| Crystal | System | Method | Remark | E_vac(modified) − E_vac(unmodified), each relative to the potential deep in the slab [eV] |
|---|---|---|---|---|
| hydroxylated m-ZrO2 (001) surface, bridging OH density 7.5 nm⁻², following replacement of 7.5 OH nm⁻² by Br | periodic surface cell, 1.07 nm² in area | RPBE//r2SCAN+rVV10 | - | 0.98 |
| Br-substituted rutile GeO2(110) (initially bare, 1.9 O/nm² replaced, 2 Br per O) | periodic surface cell, 1.07 nm² in area | RPBE//r2SCAN+rVV10 | sensitive to the slab's thickness | -0.14 |
| restructured bare (0001) surface of β-Si3N4 following adsorption of 5.3 hydrogen atoms per square nanometer | periodic surface cell, 1.50 nm² in area | r2SCAN+rVV10 | a rebuilt layer, which a real surface needn't reach | -1.00 |
| rearranged form of fluorinated α-Al2O3(1-102), with terminal F and bridging F, after adsorbing 1.6 HF per nm² | periodic surface cell, 1.22 nm² in area | HSE06//r2SCAN+rVV10 | a rebuilt layer, which a real surface needn't reach | 0.68 |
| a rearranged form of hydroxylated hexagonal La2O3(0001), with OH, after adsorbing 6.7 HF per nm² | 1.20 nm² cell | RPBE//r2SCAN+rVV10 | a rebuilt layer, which a real surface needn't reach | 1.24 |
| SiO2(0001) α-quartz slab, initially clean with siloxane termination, following replacement of oxygen by chlorine (2.8 O nm⁻², 2 Cl for each) | periodic surface cell, 1.44 nm² in area | rev-vdW-DF2//r2SCAN+rVV10 | a rebuilt layer, which a real surface needn't reach | -0.02 |
| initially bare monoclinic HfO2 (-111) surface at a HBr coverage of 5.3 nm⁻² | periodic surface cell, 1.31 nm² in area | r2SCAN+rVV10 | a rebuilt layer, which a real surface needn't reach | 0.92 |
| F-substituted rutile SnO2(110) (initially bare, 7.0 O/nm² replaced, 2 F per O) | periodic surface cell, 1.29 nm² in area | RPBE//r2SCAN+rVV10 | a rebuilt layer, which a real surface needn't reach; sensitive to the slab's thickness | 2.08 |
| Ge(110) with top-site H termination (one H per top Ge atom) and 2.2 Cl per nm² substituted for H | periodic surface cell, 1.36 nm² in area | r2SCAN+rVV10 | this method missed its lab check on level shifts | 0.67 |
| initially bare Si0.5Ge0.5(100), with buckled dimers (p(2×2)), after adsorbing 9.8 Br per nm² | 1.23 nm² cell | rev-vdW-DF2//r2SCAN+rVV10 | a rebuilt layer, which a real surface needn't reach; one random arrangement of the alloy; r2SCAN+rVV10 missed its lab check on level shifts | 0.44 |
| InP(110) + 2.7 F/nm² (adsorbed on the bare surface) | periodic surface cell, 1.47 nm² in area | rev-vdW-DF2//r2SCAN+rVV10 | a rebuilt layer, which a real surface needn't reach; r2SCAN+rVV10 missed its lab check on level shifts | 1.04 |
| hydroxyl-covered MgO(111) with a starting bridging OH coverage of 13.1 nm⁻², after ligand exchange of 9.8 OH per nm² for Br | periodic surface cell, 0.92 nm² in area | rev-vdW-DF2//r2SCAN+rVV10 | a rebuilt layer, which a real surface needn't reach | 4.15 |